PBEsol predicts that Ni₂AlAs (010) in Pmc2₁ (16.7 Å film) has a density of states N(E) averaged over approximately E_F ± 0.2 eV of 0.442 states/eV per atom.

PBE predicts that the (110) surface of LiMg2Ag in Fm-3m (4.7 Å film) has a density of states N(E) averaged over approximately E_F ± 0.2 eV of 0.584 states/eV per atom.

LDA predicts that a (001) film of RhCo (about 8 Å thick ({10-11} on the underlying hexagonal axes), with Ru for the outermost Co) has a density of states N(E) averaged over approximately E_F ± 0.2 eV of 1.564 states/eV per atom, a spin polarization ratio near the Fermi energy of -0.34 % and a largest atomic spin magnetic moment of 1.070 Bohr magnetons.

PBE gives the (11-20) surface of CoPtSi4 in R-3m (7.7 Å film) a density of states N(E) averaged over approximately E_F ± 0.2 eV of 0.451 states/eV per atom.

PBEsol predicts that a (10-10) film of AgTiGe (about 12 Å thick (on the ordered crystal's own axes), with Tl for the outermost Ag) has a density of states N(E) averaged over approximately E_F ± 0.2 eV of 0.912 states/eV per atom and a largest atomic spin magnetic moment of 0.000 Bohr magnetons.

PBE gives the (11-20) surface of HfZrC2 in R-3m (4.9 Å film) a density of states N(E) averaged over approximately E_F ± 0.2 eV of 0.466 states/eV per atom.

PBE predicts that TaN (11-20) in P-6m2 (7.3 Å film) has a density of states N(E) averaged over approximately E_F ± 0.2 eV of 0.549 states/eV per atom.

PBEsol gives ReRu in R-3m a density of states N(E) averaged over approximately E_F ± 0.2 eV of 0.975 states/eV per atom and a ⟨v_F⟩ of 5.647 10⁵ m/s.

rev-vdW-DF2 gives a sheet of CrNbS₂Se₂ in P2/m (2 layers) a density of states N(E) averaged over approximately E_F ± 0.2 eV of 0.443 states/eV per atom, a spin polarization ratio near the Fermi energy of 17.57 % and a largest atomic spin magnetic moment of 2.397 Bohr magnetons.

r²SCAN gives the (110) surface of TiCu2Al in P4mm (8.3 Å film) a density of states N(E) averaged over approximately E_F ± 0.2 eV of 0.821 states/eV per atom.

LDA predicts that β-ZrSi has a density of states N(E) averaged over approximately E_F ± 0.2 eV of 0.284 states/eV per atom.

WC predicts that B2 ScCd (110) in Pm-3m (7.4 Å film) has a density of states N(E) averaged over approximately E_F ± 0.2 eV of 1.265 states/eV per atom.

vdW-DF-C09 gives a (0001) film of Co (about 14 Å thick, with Ag for the outermost Co) a density of states N(E) averaged over approximately E_F ± 0.2 eV of 0.768 states/eV per atom, a spin polarization ratio near the Fermi energy of -56.79 % and a largest atomic spin magnetic moment of 1.571 Bohr magnetons.

LDA predicts that a (001) film of BaPtSi (about 10 Å thick (on the ordered crystal's own axes), with Ge for the outermost Pt) has a density of states N(E) averaged over approximately E_F ± 0.2 eV of 0.501 states/eV per atom.

PBE gives the (001) surface of TiNbO4 in P21/c (7.6 Å film) a density of states N(E) averaged over approximately E_F ± 0.2 eV of 0.375 states/eV per atom and a spin polarization ratio near the Fermi energy of 75.65 %.

PBE predicts that rock salt ScN (110) in Fm-3m (14.2 Å film) has a density of states N(E) averaged over approximately E_F ± 0.2 eV of 0.047 states/eV per atom.